First-principles data

According to MACE-MPA-0 (machine-learned potential), Cd2HgZn3S6 (space group Pm, no. 6) has an incompressibility of 57 GPa.

At the SevenNet-l3i5 (machine-learned potential) level, Ba2InO4 (space group I4/mmm, no. 139) shows an incompressibility of 84 GPa.

According to MACE-MPA-0 (machine-learned potential), Ag4MnCoAl2S8 (space group C2) has an incompressibility of 60 GPa.

According to SevenNet-l3i5 (machine-learned potential), ZnCdHg2S3Se (space group Pm, no. 6) has an incompressibility of 52 GPa.